According to harmonic transition-state theory on optB88-vdW//rev-vdW-DF2, the reaction CH2OH* → CHOH* + H* on Si-terminated hexagonal MoSi2(10-11) (remark: the same calculation in rev-vdW-DF2 missed its lab check on barriers; the surface itself rearranges) has a log10 of the forward rate constant in s⁻¹ (200 °C) of 3.9, a log10 of the forward rate constant in s⁻¹ (300 °C) of 5.6 and a log10 of the forward rate constant in s⁻¹ (400 °C) of 6.8.